Computed values

According to r²SCAN + harmonic transition-state theory, Br migration by the interstitial mechanism in Ni3Al (space group Pm-3m) (on the way Br takes a site of Ni and pushes that atom out, under 1 bar each of HBr and H2, as if the solution stayed dilute and no compound formed) (remark: not checked against measurements; run without spin, though r2SCAN would give the crystal moments; the small cell strains the interstitial, raising its energy; the small cell strains the saddle, raising its energy) has a log₁₀[Φ/(atoms m⁻¹ s⁻¹)] at 100 °C of -79.4, a log₁₀[Φ/(atoms m⁻¹ s⁻¹)] at 400 °C of -36.5 and a log₁₀[Φ/(atoms m⁻¹ s⁻¹)] at 800 °C of -16.6.

At the HSE06 level, the (C(i) + O(i)) complex in 4H-SiC (space group P6_3mc) (net spin moment: 0 μB for charge 0, 1 μB for charge -1, metastable defect configuration for charge 0) shows a mass-weighted structural difference ΔQ = (Σ mi ΔR_i²)^½ between charge states 0 and -1 of 0.79 amu^½ Å and a max. atomic displacement, 0/-1 of 0.07 Å.

According to PBEsol ΔSCF on r²SCAN+rVV10 geometries, an F atom (bonded to Mo, and to 2 Zn of the surface) of intact adsorbed MoF6 on ZnO(10-10) (wurtzite), fluorinated, 11.9 F per square nanometre (θ = 0.75 nm⁻²) (remark: not checked against measurements; the surface is metastable, as it has a lower form; partly dissociated, with a bond stretched by over 18%; at best metastable, as a reacted form is lower; a bond of the surface opens) has a F 1s XPS chemical shift referenced to the F atom bonded to Mo in the free MoF6 molecule of -1.10 eV.

At the DD-PBE0 on HSE06 geometries level, Sc on Hf's site next to Zr on Hf's site in monoclinic HfO2 (space group P21/c) (charge +1, spin 1, about C1 symmetry, nucleus: O with 3 Hf at 2.04 to 2.21 Å, 2.63 Å from the atom with the most spin) shows a ¹⁷O Fermi contact term of -7.66 MHz, a ¹⁷O dipolar hyperfine coupling T (A∥ = a_iso + 2T) of -6.97 MHz, a nuclear quadrupole coupling constant of ¹⁷O of -1.77 MHz and a site spin magnetisation (Voronoi-cell integration) of 0.085 electrons.

According to HSE06 on r²SCAN geometries, an O atom (bonded to 2 In, 1 Ga and 1 Zn; 2.28 Å from the defect) at interstitial H (charge -1; as a hydroxyl; nearest metals Zn at 2.5 Å, Zn at 2.8 Å, In at 2.8 Å, In at 2.8 Å and Zn at 2.8 Å) in amorphous In-Ga-Zn-O (In:Ga:Zn = 5:1:3) (remark: such values missed their lab check; a learned potential made the glass; it may ionize in a larger cell; metals trap two of the electrons, and in HSE06 such forms are almost never as stable as charge +1; includes a lasting rearrangement of the glass) has a ¹⁷O C_Q of -1.75 MHz.

According to r²SCAN+rVV10, fluorinated anatase TiO2(101), with 5.2 terminal F and 5.2 bridging F per nm², after adsorbing 5.2 HF per nm² (surface unit cell of 1.16 nm²) (remark: a rebuilt layer, which a real surface needn't reach; from a provisional projection) has an initial-state average ICOHP of the back bonds to Ti left unbroken, for surface O that gains 1 added H neighbours of -3.74 eV and a final-state average ICOHP of the unbroken back bonds to Ti of surface O atoms having 1 added H neighbours of -3.72 eV.

According to r2SCAN, a Ga atom (bonded to 5 O; 2.78 Å from the defect) at interstitial H (charge +1; as a hydroxyl; nearest metals Ga at 2.4 Å, Ga at 2.4 Å, Zn at 2.4 Å, Ga at 2.8 Å and Zn at 3.1 Å) in amorphous In-Ga-Zn-O (In:Ga:Zn = 1:4:1) (remark: not checked against measurements; a learned potential made the glass; without the cell's charged background, about 0.2 eV higher per unit of positive charge; with the core hole its sign may differ) has an initial-state Ga 1s core-level binding energy shift relative to the Ga average in the defect-free film of 0.01 eV and an initial-state gallium 1s core-electron binding energy minus that of the same atom without the defect of 0.08 eV.

According to RPBE on rescaled PBEsol geometries, cleavage through a sheet of As on Fe sites in the (100) plane of Fe (space group Im-3m) (As coverage 3.22 atoms nm⁻² or 1 per 4 primitive 1×1 cells, no net cell charge, cleavage through a 1.39 Å interlayer gap) (remark: the same calculation in PBEsol missed its lab check) has a change in relaxed ideal work of fracture per As atom (energy at the new surface minus that in the bulk, negative if embrittling) of -1.57 eV and a relative change in relaxed cleavage energy compared with the pristine crystal of -17.5 %.

At the r2SCAN level, a free-standing 0.64 nm diameter [001] nanowire of Ta2Si (tantalum silicide) (space group I4/mcm) (10-atom Ta6Si4 repeat unit) (remark: magnetic here, unlike the bulk, perhaps spuriously) shows an average relaxation-induced bond strain with respect to the ideal as-cut geometry of -1.7 % and a maximum transverse internuclear separation d_max in the wire of 4.6 Å.

At the r2SCAN level, a free-standing 1.34 nm thick (001) film of Cu3Al (space group Pmmn) (with the a axis shorter than b, 12 atomic layers, both faces Al/Cu-terminated and cut 0.77 Å above the next Cu layer) (remark: this method missed its lab check on elements' work functions) shows a workfunction ϕ of 4.47 eV.

According to HSE06 on r²SCAN geometries, interstitial Na at the Lomer edge dislocation in C (space group Fd-3m) (Burgers vector 1/2⟨110⟩, line along ⟨110⟩, glide plane (001), core structure: 5/7 ring, one defect per 10.1 Å of line) (remark: the same calculation in r2SCAN missed its lab check in Si; the crystal between the cell's cores is strongly sheared) has a defect–dislocation interaction energy, attraction counted as positive, Fermi energy 0.03 eV above the valence band edge of 9.31 eV and a defect–dislocation interaction energy, attraction counted as positive, Fermi energy 4.49 eV above the valence band edge of 12.56 eV.

According to HISS, Zn_i near the amorphous SiO2/amorphous InGaZnO4 interface, model 2 (0.7 Å from interface 1 in a-SiO2, bonded to 4 O for q = +2 and to 4 O for q = 0) (remark: one site in one model; includes a wider rearrangement of the stack; the same calculation in HSE06 missed its lab check) has an effective electron correlation energy, U_eff, of the defect in charge state +1 of -1.24 eV.

At the ωB97X-D3(BJ) level, the association complex formed by RuHCl(CO)3 and BH3 in the gas phase before they exchange ligands to yield RuH2(CO)3 and BH2Cl (singlet spin state) shows a boron–chlorine distance for the bond that the reaction forms of 4.05 Å and a B-Cl MBO (bond formed on reaction) of 0.00.

According to HSE06 on r²SCAN geometries, an H atom (of a hydroxyl; nearest O at 0.970 and 2.16 Å; its O has Zn at 2.18 Å (which has 5 O), In at 2.27 Å (6 O), In at 2.37 Å (6 O)) at interstitial H (charge -1; as a hydroxyl; nearest metals In at 2.4 Å, Zn at 2.5 Å, In at 2.7 Å, In at 2.9 Å and In at 2.9 Å) in amorphous In-Zn mixed oxide with a molar In-to-Zn ratio of 5:1 (remark: such values missed their lab check, which had only other elements; a learned potential made the glass; it may ionize in a larger cell; metals trap two of the electrons, and in HSE06 such forms are almost never as stable as charge +1) has a nuclear quadrupole coupling constant C_Q of ²H of 0.284 MHz and an EFG tensor asymmetry of 0.02.

At the LAK ΔSCF on r²SCAN geometries level, the metal atom (of those within 4 Å) whose 1s level changes most at interstitial H (charge +1) in Ga2O3 in the amorphous phase (remark: not checked against measurements; a learned potential made the glass; some sites include a lasting rearrangement of the glass) shows a 1σ width of the Ga 2p core-level shift (CLS) distribution for the 31 sites where that species is Ga of 0.30 eV.

According to HSE06, a W(i) center in zincblende ZnS (remark: a lower state may be missing; spin-orbit coupling matters here, and is left out; less sure for a partly filled d or f shell; the host's gap may be too narrow; this method missed its lab check) has an E(0/-1) - E_VBM of 3.25 eV and an E_CBM - E(0/-1) of 0.13 eV.

According to optB88-vdW//rev-vdW-DF2, SiCl4* on CH2CHCH2-precovered Ni-terminated δ-Ni2Si(100) (cell axes ordered b < a < c, 2.9 CH2CHCH2 per nm²) (1.05 nm² surface supercell) (remark: the same calculation in rev-vdW-DF2 missed its lab check on clean surfaces) has a chemisorption or physisorption energy (negative if bound) of -0.65 eV.

According to rev-vdW-DF2//r²SCAN+rVV10, the reaction AlMe3 → AlMe2* + Me* (dissociative adsorption) on bare Pd(111) surface (surface cell area 1.05 nm²) (remark: not checked against measurements; its electronic state is in doubt) has an adsorption energy prior to reaction, negative for binding of -1.96 eV and a reaction energy relative to the separated reactants of -2.23 eV.

According to RPBE//rev-vdW-DF2, AlHF adsorbate on D0₂₃-type ZrAl3(110), Al termination (remark: the same calculation in rev-vdW-DF2 missed its lab check) has a ΔE_form with Al(s) and HF(g) as reference states of -1.72 eV.

According to r2SCAN, an added Nb atom in TiN (titanium nitride) (space group Fm-3m) (on a Ti site, having kicked out the Ti atom) has a partial charge on niobium from Bader analysis of 1.79 e, a local magnetic moment on Nb of 0 μB, a relaxation volume of 23.8 Å³ and a shortest Nb-N interatomic distance of 2.17 Å.

At the PBEsol + non-self-consistent spin-orbit coupling on rescaled r²SCAN geometries level, a free-standing 1.22 nm thick (100) film of intermetallic PtAl (space group P2_13) (film of 10 atomic layers, two mixed Al/Pt surfaces cut 0.92 Å above the underlying Al/Pt layer, top surface covered with an ordered fluorine adlayer of 4.2 atoms nm⁻²) shows a Fermi-level DOS normalized per conductor atom of 0.240 states/(eV atom).

According to PBEsol ΔSCF on HSE06 geometries, an O atom (bonded to 2 Si at 1.60 Å with an angle of 152°; 2.6 Å from the defect's centre; 2.9 Å into the amorphous SiO2 from the SiO2/HfO2 interface nearest the channel's upper face) at interstitial O (charge 0; 1.1 Å into the amorphous SiO2 from the Si/SiO2 interface at the channel's upper face) in a stack of HfO2/SiO2 gate stack on Si(001) (remark: atoms' shifts narrowly missed their lab check; one small model of the interface; atoms move off their sites) has an O 1s core-electron binding energy (CEBE) minus its mean inside the amorphous SiO2 on the channel's top face without the defect of -0.03 eV, a ground-state part of the O 1s core-level binding-energy shift vs. the average line in defect-free a-SiO2 on the channel's upper face of -0.21 eV and a final-state (screening) part of the O 1s shift relative to the mean line inside the amorphous SiO2 on the channel's upper face without the defect of 0.18 eV.

According to HSE06-D3(BJ)//r²SCAN+rVV10, the ligand transfer F* + AlCl(CH3)2 → CH3* + AlFCl(CH3), which hands CH3 to a top La atom (originally bonded to 9 F; already with 1 CH3 in place of as many F) on LaF3(0001) (surface unit cell of 1.33 nm²) (remark: not checked against measurements; the ligand ends on another atom) has a ΔE (separated reactants → separated products) of 0.97 eV and a desorption energy of the product molecule of 1.38 eV.

According to r2SCAN, an O atom (bonded to 2 In and 1 Ga; to 3 In and 1 Ga without the defect; 3.59 Å from the defect) at an O vacancy holding two H (charge +2; as one H on metal and a hydroxyl; the missing O was bonded to 1 Ga and 3 Zn; nearest metals Zn at 1.9 Å, Zn at 2.0 Å, Zn at 2.3 Å, Ga at 3.1 Å and Zn at 3.4 Å) in amorphous In-Ga-Zn-O (In:Ga:Zn = 2:1:3) (remark: such values missed their lab check; a learned potential made the glass; the sign means little, as η is near 1) has a ¹⁷O C_Q of 4.56 MHz and an EFG tensor asymmetry of 0.93.